DFT results

Formula; Symmetry; Case; Functional; Remark; Zr-91 spin-dipolar hyperfine constant A_dip (A∥ = A_iso + 2A_dip) [MHz]
HfZrO₄ (HZO); Pc; Hᵢ defect, polar orthorhombic phase, Hf and Zr in alternate (001) planes, charge 0, spin 1/2, about C1 symmetry, nucleus: Zr with 7 O at 2.05 to 2.25 Å, 3.53 Å from the atom with the most spin; DFT-HSE06; "hardly checked against measurements for such a metal; this charge is never the stable one; the orbital term is left out, and may be large; the isotropic part lacks core polarization"; 1.00
m-zirconia; -; nearest-neighbor Hᵢ–N_O pair, charge +1, spin 1/2, on the O site with 3 Zr at a mean 2.09 Å, about C1 symmetry, nucleus: Zr with 6 O at 2.10 to 2.22 Å, 1 N at 2.22 Å and 1 H at 2.38 Å, 2.22 Å from the atom with the most spin; PBEsol on HSE06 geometries; "this charge is never the stable one; the isotropic part lacks core polarization"; -1.35
zircon-type ZrSiO₄; -; V_Zr defect, charge +1, spin 1/2, about C1 symmetry, nucleus: Zr with 8 O at 2.00 to 2.38 Å, 2.38 Å from the atom with the most spin; DFT-HSE06; "the state is in doubt; the isotropic part lacks core polarization"; 0.31
corundum (alumina); -; Zr_Al defect, charge -1, spin 1, about C3 symmetry, nucleus: Zr with 6 O at 2.12 to 2.23 Å, part of the defect and with the most spin; PBEsol on HSE06 geometries; "hardly checked against measurements for such a metal; the orbital term is left out, and may be large; the isotropic part lacks core polarization"; 9.43